| compound | space group | case | functional | result |
|---|---|---|---|---|
| Y$_2$HfP$_3$ | I4/mmm | - | GGA-PBEsol | bulk modulus K 110 GPa |
| half-Heusler ZrNiBi (1 1 0) | - | 8.8 Å thin film | r²SCAN | work function 4.10 eV |